triclinic Zr$_2$TiO$_6$ in P$\bar{1}$ by r2SCAN -> volume 11.3 Å^3/atom
monoclinic Sr$_6$Y$_2$Al$_4$O$_{15}$ in C2 by r2SCAN -> bulk elastic modulus 103 GPa
tetragonal InOsO$_4$ in I4$_1$md by r2SCAN -> magnetization M 0.00 μB/atom
triclinic CrRuSbO$_7$ in P1 by r2SCAN+U+rVV10 (remark: the magnetic order is undecided) -> largest site-resolved magnetic moment 2.41 Bohr magnetons, magnetic polarization J 0.00 T